Computed values

Crystal & System & Functional & Remark & Result \\
\hline
(bis(trimethylsilyl)amido)diethylindium adsorbed on hydroxylated α-Al2O3(0001), with 15.3 bridging OH per nm² & coverage 0.73 × 10¹⁴ cm⁻², molecular state & r2SCAN+rVV10 & - & shortest bond length between an In atom of the adsorbate and an O atom of the surface 2.34 Å; minimum H-bond length, surface O-H···N (H···acceptor distance) 2.07 Å; largest adsorption-induced change in In-N bond length 0.061 Å; largest adsorption-induced change in Si-N bond length 0.039 Å; largest adsorption-induced change in In-C bond length 0.037 Å \\
InCl$_{3}$ on hydroxyl-covered wurtzite ZnO (10$\bar{1}$0) with μ1-OH, bridging OH and H$_{2}$O densities of 3.0, 3.0 and 3.0 nm⁻², respectively & coverage 0.75 × 10¹⁴ cm⁻², molecular state & r2SCAN+rVV10 & a bond of the surface opens & shortest bond length between an In atom of the adsorbate and an O atom of the surface 2.13 Å; minimum H-bond length, surface O-H···Cl (H···acceptor distance) 2.12 Å; largest adsorption-induced change in In-Cl bond length 0.252 Å \\